{"compound": "amorphous Al2O3 with 7.2 OH per nm²", "system": "reaction O-H* + Hf(NMe2)4 → O-Hf(NMe2)3* + HNMe2 (Hf(NMe2)4 = tetrakis(dimethylamido)hafnium) at a full inhibitor layer of ethanol (bound by EtOH + OH* → C2H5O* + H2O; 5.4 per nm²), less one molecule per cell,, 1.11 nm² cell", "method": "rev-vdW-DF2//r2SCAN+rVV10", "remark": "not checked against measurements; one patch of a glass that a learned potential made; the slab has a lower form", "energy change of reaction from isolated reactants to adsorbed products [eV]": -0.08, "net reaction energy with reactants and products at infinite separation [eV]": 0.35}
{"compound": "(2×2)-O_fcc/Ir(111) at θ_O = 0.25", "system": "Si atom (bonded to 2 N and 2 C) of intact adsorbed SiMe2(NMe2)2, coverage 0.98 per nm²", "method": "r2SCAN ΔSCF on r2SCAN+rVV10 geometries", "remark": "its lab check passed, but had no case like this; the hole is probably overscreened in this small cell", "BE(Si 2p3/2) relative to the Fermi edge with single-line experimental calibration [eV]": 100.94}
{"compound": "Σ39 (752)[-111] symmetric tilt grain boundary in CsCl-type IrAl", "method": "r2SCAN meta-GGA", "shortest Al–Al interatomic distance [Å]": 2.64, "shortest aluminum-iridium distance [Å]": 2.41, "shortest Ir–Ir interatomic distance [Å]": 2.73}
{"compound": "unmodified ruthenium (0001)", "system": "ordered monolayer of the thiol C11H22S (R-SH → RS* + ½ H2, R = undec-10-enyl), 5.29 molecules per nm², 1 per cell", "method": "rev-vdW-DF2", "remark": "not checked against measurements", "reaction energy per molecule relative to the uncoated surface and gas-phase molecules (negative = favorable) [eV]": -2.93, "reaction energy per unit area relative to the uncoated surface and gas-phase molecules (negative = favorable) [eV/nm²]": -15.5, "WF of the uncoated surface [eV]": 5.35}